We ran PBE0-D3(BJ) on the gas-phase reaction CdH → Cd + H and found that its Cd-L bond length in the reactant (L = leaving ligand, bound through H) is 1.769 Å, its total bond order to the leaving ligand (Wiberg-Mayer analysis) is 0.59, its relaxed force constant (1/compliance constant) of the scissile bond is 120 N/m, its total Bader charge of the departing ligand in the reactant complex is -0.29 e and its electronic dissociation energy with fragments kept at their geometries in the reactant is 83 kJ/mol.